crystal  symmetry  method  result
orthorhombic KSrSb  Pnma, No. 62  r2SCAN+rVV10  ΔHf -0.98 eV per atom
tetragonal NaSrMgAg  P4/nmm, No. 129  r2SCAN  volume 31.1 A^3/atom
wurtsalt ZnZrN2  P3m1, No. 156  r2SCAN+D4  ΔHf -1.18 eV per atom
tetragonal Mo4Sb  P4/nmm, No. 129  r2SCAN  magnetic moment 0.00 μB/atom